Simulation summary

According to r²SCAN + one-dimensional multiphonon theory with HSE06 coupling, an osmium-for-zinc substitution (Os_Zn) in B4 ZnO (total spin moment of 2 μB in the +2 charge state and 3 μB in the +1 charge state, with a metastable structure in the +2 charge state) (remark: a lower electronic state was found; the spin is unsure; from an extrapolated curve; other routes probably dominate; such values missed their lab check badly, and real capture can be far faster) has a σ_n (direct multiphonon, 300 K, q = +2) of 3.8e-17 cm².

At the HISS + one-dimensional multiphonon theory with HSE06 coupling level, a ruthenium-for-titanium substitution (Ru_Ti) in antiferrodistortive SrTiO3 (spin magnetic moments of 2 and 3 μB in charge states +2 and +1, respectively) (remark: the carrier changes its orbital on the way; depends on the cell's size; may include a distortion of the host itself; such values missed their lab check badly, and real capture can be far faster) shows a hole-capture cross section of the +1 charge state at 300 K, direct multiphonon process of 4e-17 cm².

According to HISS + one-dimensional multiphonon theory with HSE06 coupling, a fluorine–vacancy defect pair (F_O–V_In) in bixbyite In2O3 in Ia-3 (In site in a shell of 6 O, mean radius 2.19 Å, charge states -1 and -2 with net moments of 1 μB and 0 μB respectively) (remark: one charge is never the lowest (negative U); the host also self-traps holes; from an extrapolated curve; other routes probably dominate; such values missed their lab check badly, and real capture can be far faster) has a hole-capture cross section of the -2 charge state at 300 K, direct multiphonon process of 2.2e-15 cm².

According to r²SCAN + one-dimensional multiphonon theory with HSE06 coupling, a fluorine–tin defect pair (F_O–Sn_Si) in alpha-quartz SiO2 (total spin moment of 1 μB in the 0 charge state and 0 μB in the -1 charge state, with a metastable structure in the 0 charge state) (remark: it has rearranged away from the named sites; one vibration describes it poorly; other routes probably dominate; such values missed their lab check badly, and real capture can be far faster) has a hole-capture cross section of the -1 charge state at 300 K, direct multiphonon process of 1e-20 cm².

At the HSE06 + one-dimensional multiphonon theory level, a vacancy of Ge next to interstitial O in zinc-blende SiGe in F-43m (an ordered alloy, net spin 1 μB at charge -1 and 0 μB at charge -2) (remark: the same atoms are lower as another defect; such values missed their lab check badly, and real capture can be far faster) shows a σ_n (direct multiphonon, 300 K, q = -1) of 1.7e-16 cm², a σ_n (direct multiphonon, 150 K, q = -1) of 4.8e-17 cm², a σ_n (direct multiphonon, 450 K, q = -1) of 2.5e-16 cm², a C_n (300 K, direct multiphonon capture, defect charge q = -1 before capture) of 3.4e-09 cm³/s and a local Arrhenius activation energy of the electron-capture cross-section σ_n at about 300 K, trap charge -1 before capture of 0.03 eV.

At the HSE06 + one-dimensional multiphonon theory level, an arsenic–vacancy defect pair (As_N–V_N) in wurtzite GaN in P63mc (total spin moment of 0 μB in the +1 charge state and 1 μB in the 0 charge state, with a metastable structure in the +1 charge state) (remark: such values missed their lab check badly, and real capture can be far faster) shows a σ_n (direct multiphonon, 300 K, q = +1) of 1.8e-14 cm², a σ_n (direct multiphonon, 150 K, q = +1) of 4e-14 cm², a σ_n (direct multiphonon, 450 K, q = +1) of 1e-14 cm², a C_n (300 K, direct multiphonon capture, defect charge q = +1 before capture) of 4.6e-07 cm³/s and a local Arrhenius activation energy of the electron-capture cross-section σ_n at about 300 K, trap charge +1 before capture of -0.03 eV.

According to HSE06 + one-dimensional multiphonon theory, a sulfur–carbon defect pair (S_C–C_i) in 4H-SiC (h configuration on the C sublattice, M(q = +1) = 1 μ_B, M(q = 0) = 0 μ_B, with the q = 0 state metastable) (remark: other routes probably dominate; depends on where the coupling is taken; such values missed their lab check badly, and real capture can be far faster) has a σ_n (direct multiphonon, 300 K, q = +1) of 6e-19 cm², a σ_n (direct multiphonon, 150 K, q = +1) of 7.2e-19 cm², a σ_n (direct multiphonon, 450 K, q = +1) of 7.7e-19 cm², a C_n (300 K, direct multiphonon capture, defect charge q = +1 before capture) of 1.2e-11 cm³/s and a local Arrhenius activation energy of the electron-capture cross-section σ_n at about 300 K, trap charge +1 before capture of 0.01 eV.

At the HSE06 + one-dimensional multiphonon theory level, N on O's site next to Ta on Hf's site in monoclinic HfO2 in P21/c (on the O site with 3 Hf neighbours at a mean 2.08 Å, net spin 1 μB at charge +3 and 0 μB at charge +2, in a metastable form at charge +3) (remark: one charge is never the lowest (negative U); the pair isn't bound at some charges; the host also self-traps holes; the repulsion is overstated; such values missed their lab check badly, and real capture can be far faster) shows a hole-capture cross section of the +2 charge state at 300 K, direct multiphonon process of 4e-20 cm², a hole-capture cross section of the +2 charge state at 150 K, direct multiphonon process of 1.2e-21 cm², a hole-capture cross section of the +2 charge state at 450 K, direct multiphonon process of 1.8e-19 cm², a direct multiphonon rate coefficient for hole capture at T = 300 K into the defect with initial charge q = +2 of 2.6e-13 cm³/s and a thermal activation energy of σ_p near 300 K, hole capture by the defect in charge state +2 of 0.11 eV.

According to HSE06 + one-dimensional multiphonon theory, Tc on Zr's site in monoclinic ZrO2 in P21/c (net spin 2 μB at charge +1 and 3 μB at charge 0) (remark: the host also self-traps holes; from an extrapolated curve; depends on where the coupling is taken; such values missed their lab check badly, and real capture can be far faster) has a hole-capture cross section of the 0 charge state at 300 K, direct multiphonon process of 7.9e-17 cm², a hole-capture cross section of the 0 charge state at 150 K, direct multiphonon process of 5.5e-17 cm², a hole-capture cross section of the 0 charge state at 450 K, direct multiphonon process of 1.2e-16 cm², a direct multiphonon rate coefficient for hole capture at T = 300 K into the defect with initial charge q = 0 of 5.1e-10 cm³/s and a thermal activation energy of σ_p near 300 K, hole capture by the defect in charge state 0 of 0.02 eV.

According to HSE06 + one-dimensional multiphonon theory, a nitrogen–vacancy defect pair (N_O–V_O) in β-Ga2O3 (at O sites with 4 Ga neighbors (average 2.01 Å) and 3 Ga neighbors (average 1.87 Å), spin moment 1 μB in the +2 charge state and 0 μB in the +1 charge state, with the +1 charge state in a metastable structure) (remark: other routes probably dominate; such values missed their lab check badly, and real capture can be far faster) has a σ_n (direct multiphonon, 300 K, q = +2) of 2.1e-16 cm², a σ_n (direct multiphonon, 150 K, q = +2) of 1.9e-16 cm², a σ_n (direct multiphonon, 450 K, q = +2) of 2.9e-16 cm², a C_n (300 K, direct multiphonon capture, defect charge q = +2 before capture) of 4.7e-09 cm³/s and a local Arrhenius activation energy of the electron-capture cross-section σ_n at about 300 K, trap charge +2 before capture of 0.02 eV.

At the DD-r²SCAN + one-dimensional multiphonon theory with HSE06 coupling level, a platinum-for-titanium substitution (Pt_Ti) in rutile TiO2 (spin magnetic moments of 0 and 1 μB in charge states 0 and -1, respectively) (remark: depends on the cell's size; from an extrapolated curve; such values missed their lab check badly, and real capture can be far faster) shows a σ_n (direct multiphonon, 300 K, q = 0) of 1.8e-15 cm².

At the r²SCAN + one-dimensional multiphonon theory with HSE06 coupling level, a zinc–vacancy defect pair (Zn_Ga–V_Ga) in monoclinic Ga1 In1 O4 Zn1 in P2/m (cation-ordered cell, M = 1 μB at charge -1, M = 0 μB at charge -2) (remark: one charge is never the lowest (negative U); the spin is unsure; the pair isn't bound at some charges; one vibration describes it poorly; from an extrapolated curve; other routes probably dominate; near or past the s-wave limit, so it only shows fast capture; such values missed their lab check badly, and real capture can be far faster) shows a hole-capture cross section of the -2 charge state at 300 K, direct multiphonon process of 1.5e-13 cm².

According to r²SCAN + one-dimensional multiphonon theory with HSE06 coupling, a beryllium–vacancy defect pair (Be_Ga–V_As) in zinc-blende GaAs (spin magnetic moments of 0 and 1 μB in charge states +2 and +1, respectively) (remark: one charge is never the lowest (negative U); such values missed their lab check badly, and real capture can be far faster) has a hole-capture cross section of the +1 charge state at 300 K, direct multiphonon process of 5.9e-17 cm².

According to DD-r²SCAN + one-dimensional multiphonon theory with HSE06 coupling, a beryllium–vacancy defect pair (Be_Al–V_N) in wurtzite AlN in P63mc (spin magnetic moments of 0 and 1 μB in charge states +2 and +1, respectively) (remark: such values missed their lab check badly, and real capture can be far faster) has a hole-capture cross section of the +1 charge state at 300 K, direct multiphonon process of 5.6e-21 cm².

At the r²SCAN + one-dimensional multiphonon theory with HSE06 coupling level, substitutional lithium (Li_C) in cubic C in Fd-3m (spin magnetic moments of 1 and 0 μB in charge states -2 and -3, respectively) (remark: an unsure charge correction; the carrier changes its orbital on the way; other routes probably dominate; the repulsion is overstated; such values missed their lab check badly, and real capture can be far faster) shows a σ_n (direct multiphonon, 300 K, q = -2) of 9.3e-23 cm².

According to HSE06 + one-dimensional multiphonon theory, a carbon–hydrogen defect pair (C_O–H_i) in sapphire (Al2O3) (total spin moment of 1 μB in the +2 charge state and 0 μB in the +1 charge state, with a metastable structure in the +2 charge state) (remark: one charge is never the lowest (negative U); such values missed their lab check badly, and real capture can be far faster) has a hole-capture cross section of the +1 charge state at 300 K, direct multiphonon process of 2.7e-18 cm², a hole-capture cross section of the +1 charge state at 150 K, direct multiphonon process of 3.7e-19 cm², a hole-capture cross section of the +1 charge state at 450 K, direct multiphonon process of 6.5e-18 cm², a direct multiphonon rate coefficient for hole capture at T = 300 K into the defect with initial charge q = +1 of 2.2e-11 cm³/s and a thermal activation energy of σ_p near 300 K, hole capture by the defect in charge state +1 of 0.06 eV.

At the HSE06 + one-dimensional multiphonon theory level, Si on Y's site in cubic Y2O3 in Ia-3 (on the Y site with 6 O neighbours at a mean 2.28 Å, net spin 0 μB at charge -1 and 1 μB at charge -2, in a metastable form at charge -1) (remark: it has rearranged away from the named sites; other routes probably dominate; such values missed their lab check badly, and real capture can be far faster) shows a σ_n (direct multiphonon, 300 K, q = -1) of 5.8e-19 cm², a σ_n (direct multiphonon, 150 K, q = -1) of 1.9e-19 cm², a σ_n (direct multiphonon, 450 K, q = -1) of 8.8e-19 cm², a C_n (300 K, direct multiphonon capture, defect charge q = -1 before capture) of 9.4e-12 cm³/s and a local Arrhenius activation energy of the electron-capture cross-section σ_n at about 300 K, trap charge -1 before capture of 0.03 eV.

At the r²SCAN + one-dimensional multiphonon theory with HSE06 coupling level, a hafnium–oxygen defect pair (Hf_Si–O_i) in β-Si3N4 (total spin moment of 1 μB in the -1 charge state and 0 μB in the -2 charge state, with a metastable structure in the -2 charge state) (remark: one charge is never the lowest (negative U); such values missed their lab check badly, and real capture can be far faster) shows a σ_n (direct multiphonon, 300 K, q = -1) of 3.2e-23 cm².

According to HSE06 + one-dimensional multiphonon theory, a carbon-for-oxygen substitution (C_O) in ordered Hf0.5Zr0.5O2 in Pc (O site, CN = 2 Hf + 2 Zr, ⟨d⟩ = 2.19 Å, M = 1 μB (q = -1) and 0 μB (q = -2)) (remark: one charge is never the lowest (negative U); the host also self-traps holes; from an extrapolated curve; other routes probably dominate; such values missed their lab check badly, and real capture can be far faster) has a hole-capture cross section of the -2 charge state at 300 K, direct multiphonon process of 3.3e-23 cm², a hole-capture cross section of the -2 charge state at 150 K, direct multiphonon process of 3e-24 cm², a hole-capture cross section of the -2 charge state at 450 K, direct multiphonon process of 5.2e-22 cm², a direct multiphonon rate coefficient for hole capture at T = 300 K into the defect with initial charge q = -2 of 2.5e-16 cm³/s and a thermal activation energy of σ_p near 300 K, hole capture by the defect in charge state -2 of 0.15 eV.

According to HISS + one-dimensional multiphonon theory with HSE06 coupling, Os on Sn's site in rutile SnO2 in P42/mnm (net spin 1 μB at charge +3 and 0 μB at charge +2) (remark: the repulsion is overstated; such values missed their lab check badly, and real capture can be far faster) has a hole-capture cross section of the +2 charge state at 300 K, direct multiphonon process of 6.2e-24 cm².

According to DD-r²SCAN + one-dimensional multiphonon theory with HSE06 coupling, an interstitial hydrogen atom (H_i) in 2H-WSe2 (spin magnetic moments of 0 and 1 μB in charge states +1 and 0, respectively) (remark: from an extrapolated curve; near or past the s-wave limit, so it only shows fast capture; such values missed their lab check badly, and real capture can be far faster) has a σ_n (direct multiphonon, 300 K, q = +1) of 3.3e-13 cm².

At the r²SCAN + one-dimensional multiphonon theory with HSE06 coupling level, a nitrogen-on-boron antisite (N_B) in h-BN (spin magnetic moments of 1 and 0 μB in charge states +1 and 0, respectively) (remark: from an extrapolated curve; such values missed their lab check badly, and real capture can be far faster) shows a hole-capture cross section of the 0 charge state at 300 K, direct multiphonon process of 8.7e-18 cm².

According to HSE06 + one-dimensional multiphonon theory, a palladium-for-magnesium substitution (Pd_Mg) in rock-salt MgO (spin magnetic moments of 0 and 1 μB in charge states +2 and +1, respectively) (remark: the carrier changes its orbital on the way; other routes probably dominate; such values missed their lab check badly, and real capture can be far faster) has a hole-capture cross section of the +1 charge state at 300 K, direct multiphonon process of 7.5e-23 cm², a hole-capture cross section of the +1 charge state at 150 K, direct multiphonon process of 1e-23 cm², a hole-capture cross section of the +1 charge state at 450 K, direct multiphonon process of 1.9e-22 cm², a direct multiphonon rate coefficient for hole capture at T = 300 K into the defect with initial charge q = +1 of 5.8e-16 cm³/s and a thermal activation energy of σ_p near 300 K, hole capture by the defect in charge state +1 of 0.06 eV.

According to DD-r²SCAN + one-dimensional multiphonon theory with HSE06 coupling, a nitrogen-for-sulfur substitution (N_S) in zinc-blende ZnS in F-43m (spin magnetic moments of 1 and 0 μB in charge states 0 and -1, respectively) (remark: one vibration describes it poorly; from an extrapolated curve; near or past the s-wave limit, so it only shows fast capture; such values missed their lab check badly, and real capture can be far faster) has a hole-capture cross section of the -1 charge state at 300 K, direct multiphonon process of 1.5e-12 cm².